1. MgGa6Al3 (space group P21/m): DFT (r2SCAN) N(EF) 0.38 per eV per atom
2. CH5BN2S (space group #62): r2SCAN+rVV10 E(VB) − E(VB−1) 0.00 eV
3. Ba3S2 (space group #166): r2SCAN+rVV10 NN Ba–S separation 3.13 Å
4. BaSm2Sc2O7 (space group #136): DFT (r2SCAN) CBM effective mass 0.83 m₀